{"formula": "wurtzite GaN", "sg": "P6_3mc", "experiment": "density 6.087 g/cm³, a = 3.19, c = 5.189 Å (wurtzite, 298 K)", "xc": "PBE", "theoretical density [g/cm³]": 5.909, "average nearest-neighbor distance [Å]": 1.968, "unit-cell parameter a [Å]": 3.219, "lattice constant c [Å]": 5.244, "shortest interatomic distance involving Ga [Å]": 1.968}
{"formula": "PrFeS3", "sg": "Pm-3m", "xc": "PBEsol", "theoretical density [g/cm³]": 5.411, "average nearest-neighbor distance [Å]": 2.425, "unit-cell parameter a [Å]": 4.480, "average nearest-neighbor distance at the 12-coordinate Pr site [Å]": 3.168}
{"formula": "In7AlP3Sb5", "sg": "P3m1", "xc": "PBEsol", "theoretical density [g/cm³]": 5.252, "average nearest-neighbor distance [Å]": 2.645, "unit-cell parameter a [Å]": 4.392, "lattice constant c [Å]": 29.01, "average nearest-neighbor distance at the 4-coordinate P site [Å]": 2.593}
{"formula": "Ge5C7", "sg": "P3m1", "xc": "PBE", "theoretical density [g/cm³]": 5.307, "average nearest-neighbor distance [Å]": 1.817, "unit-cell parameter a [Å]": 2.951, "lattice constant c [Å]": 18.56, "average nearest-neighbor distance at the 4-coordinate C site [Å]": 1.780}
{"formula": "In4B2P3Sb2As", "sg": "Cm", "xc": "PBEsol", "theoretical density [g/cm³]": 5.888, "average nearest-neighbor distance [Å]": 2.356, "unit-cell parameter a [Å]": 11.69, "length of lattice vector b [Å]": 3.362, "lattice constant c [Å]": 13.60, "β angle of the conventional unit cell [degrees]": 109.6}
{"formula": "CuAu-ordered GaP0.5As0.5", "sg": "P-4m2", "xc": "PBE", "theoretical density [g/cm³]": 4.580, "average nearest-neighbor distance [Å]": 2.421, "unit-cell parameter a [Å]": 3.976, "lattice constant c [Å]": 5.626, "average nearest-neighbor distance at the 4-coordinate Ga site [Å]": 2.436}
{"formula": "LaB2", "sg": "I4/mmm", "xc": "PBE", "theoretical density [g/cm³]": 4.681, "average nearest-neighbor distance [Å]": 1.934, "unit-cell parameter a [Å]": 4.040, "lattice constant c [Å]": 6.978, "mean radius of the first coordination shell around the boron site [Å]": 1.542}
{"formula": "CoNi2Si", "sg": "Fm-3m", "xc": "PBEsol", "theoretical density [g/cm³]": 8.097, "average nearest-neighbor distance [Å]": 2.388, "unit-cell parameter a [Å]": 5.514, "average nearest-neighbor distance at the 8-coordinate Co site [Å]": 2.388}
{"formula": "ordered Na2Mo0.5W0.5O4", "sg": "F-43m", "case": "+2.4% uniaxial strain parallel to [110]", "xc": "r²SCAN", "theoretical density [g/cm³]": 4.400, "average nearest-neighbor distance [Å]": 1.950, "minimum first-shell distance around Mo [Å]": 1.778, "longest Mo–X distance (X = first-shell neighbor) [Å]": 1.778, "mean strain normal to the load axis [%]": -0.630}
{"formula": "LiGaTe2", "sg": "P4/mmm", "xc": "PBEsol", "theoretical density [g/cm³]": 5.794, "average nearest-neighbor distance [Å]": 3.110, "unit-cell parameter a [Å]": 5.531, "lattice constant c [Å]": 3.110, "average nearest-neighbor distance at the 6-coordinate Li site [Å]": 3.151}
{"formula": "In2AlN2Sb", "sg": "Imm2", "xc": "r²SCAN", "theoretical density [g/cm³]": 5.931, "average nearest-neighbor distance [Å]": 2.167, "unit-cell parameter a [Å]": 3.385, "length of lattice vector b [Å]": 3.973, "lattice constant c [Å]": 16.92, "average nearest-neighbor distance at the 4-coordinate N site [Å]": 2.149}
{"formula": "In2GaAs3", "sg": "Cc", "xc": "PBE", "theoretical density [g/cm³]": 5.267, "average nearest-neighbor distance [Å]": 2.551, "unit-cell parameter a [Å]": 12.79, "length of lattice vector b [Å]": 7.381, "lattice constant c [Å]": 8.185, "β angle of the conventional unit cell [degrees]": 121.2}